Computed values

atomic Cl adsorbed on Al/Sc-terminated Al3Sc(111) precovered with 8.6 Cl per nm² (surface cell area 1.16 nm²) was studied in rev-vdW-DF2, where its minimum adsorbate–surface Cl–Al distance equals 2.28 Å and its minimum adsorbate–surface Cl–Sc distance equals 2.59 Å.
TiCpCl3 adsorbed on Al-terminated Al3Ti(110) was studied in rev-vdW-DF2, where its minimum adsorbate–surface Cl–Al distance equals 2.45 Å, its longest titanium-carbon bond length in the adsorbate equals 2.38 Å, its longest carbon-carbon bond length in the adsorbate equals 1.42 Å and its longest titanium-chlorine bond length in the adsorbate equals 2.38 Å.
Al(CH3)2ClF on Al-terminated RuAl(100) was studied in rev-vdW-DF2, where its minimum adsorbate–surface Cl–Al distance equals 2.44 Å, its minimum adsorbate–surface F–Al distance equals 1.86 Å, its longest aluminum-carbon bond length in the adsorbate equals 1.96 Å, its internal Al-Cl bond length of the adsorbate equals 2.31 Å and its internal Al-F bond length of the adsorbate equals 1.81 Å.
Ti(CH3NCH2)(N(CH3)2)Cl2 adsorbed on Al-terminated γ-TiAl(110) was studied in rev-vdW-DF2, where its minimum adsorbate–surface Cl–Al distance equals 2.42 Å, its longest titanium-nitrogen bond length in the adsorbate equals 2.28 Å, its longest carbon-nitrogen bond length in the adsorbate equals 1.48 Å and its longest titanium-chlorine bond length in the adsorbate equals 2.42 Å.
SiMe3Cl adsorbed on bare α-Al2O3(0001) (adsorbed without dissociation, 0.73/nm²) was studied in r²SCAN+rVV10 (remark: at best metastable, as a reacted form is lower in r2SCAN+rVV10), where its shortest Cl-Al bond length between adsorbate and surface equals 2.36 Å, its largest adsorption-induced change in Si-Cl bond length equals 0.088 Å and its largest adsorption-induced change in Si-C bond length equals -0.017 Å.
Within rev-vdW-DF2, Co(tmeda)(CH3)Cl adsorbed on Al/Co-terminated CoAl(110) (tmeda: tetramethylethylenediamine) (remark: some starts fell apart, so it may be short-lived) is found to have a minimum adsorbate–surface Cl–Al distance of 2.72 Å, an internal Co-C bond length of the adsorbate of 1.93 Å, a longest carbon-hydrogen bond length in the adsorbate of 1.26 Å, an internal Co-N bond length of the adsorbate of 2.18 Å, a longest carbon-nitrogen bond length in the adsorbate of 1.49 Å and an internal C-C bond length of the adsorbate of 1.52 Å.
atomic Cl adsorbed on Al/Ni-terminated NiAl(110) precovered with 8.5 O per nm² (0.94 nm² cell) was studied in rev-vdW-DF2 (remark: the surface itself rearranges; the layer rearranges into a higher form than its reference, and a lower one may exist), where its minimum adsorbate–surface Cl–Al distance equals 2.35 Å.